Simulation summary

Cu3Ti-type Cu$_3$Sn ((001) top surface, current along [100], single crystal, fully diffuse surfaces, setting with a < b) was studied in r2SCAN + a Boltzmann size-effect model (remark: not checked against measurements; its bulk resistivity comes from a calculation that missed its lab check), where its 295 K resistivity of a 5 nm-thick film equals 12.8 micro-ohm cm, its 295 K resistivity of a 10 nm-thick film equals 9.30 micro-ohm cm and its 295 K resistivity of a 20 nm-thick film equals 7.33 micro-ohm cm.

Y$_2$Rh$_3$Ge [R-3m] (single-crystalline, specularity parameter p = 0, average over crystal orientations) was studied in RPBE + a Boltzmann size-effect model (remark: not checked against measurements; its bulk resistivity comes from a calculation that missed its lab check), where its 295 K resistivity of a 5 nm-thick film equals 53.6 micro-ohm cm, its 295 K resistivity of a 10 nm-thick film equals 44.3 micro-ohm cm, its 295 K resistivity of a 20 nm-thick film equals 39.6 micro-ohm cm and its 295 K resistivity of a 50 nm-thick film equals 36.9 micro-ohm cm.

Within PBEsol + a Boltzmann size-effect model, NiAs-type IrSn (single-crystalline, specularity parameter p = 0, average over crystal orientations) (remark: not checked against measurements; its bulk resistivity comes from a calculation that missed its lab check) is found to have a 295 K resistivity of a 5 nm-thick film of 21.4 micro-ohm cm, a 295 K resistivity of a 10 nm-thick film of 16.1 micro-ohm cm, a 295 K resistivity of a 20 nm-thick film of 13.2 micro-ohm cm and a 295 K resistivity of a 50 nm-thick film of 11.4 micro-ohm cm.

L10 TiGa [P4/mmm] ((100) top surface, current along [010], single crystal with fully diffuse surfaces) was studied in r2SCAN + a Boltzmann size-effect model (remark: not checked against measurements; its bulk resistivity comes from a calculation that missed its lab check), where its 295 K resistivity of a 5 nm-thick film equals 17.1 micro-ohm cm, its 295 K resistivity of a 10 nm-thick film equals 14.6 micro-ohm cm and its 295 K resistivity of a 20 nm-thick film equals 13.2 micro-ohm cm.